* intermetallic V₄Rh(111) surface (space group C2/m): r2SCAN meta-GGA surface energy 2.79 J/m2
* Y₃GeO₇(121) surface (space group C222₁): r2SCAN meta-GGA (remark: may be polar) surface energy 0.96 J/m2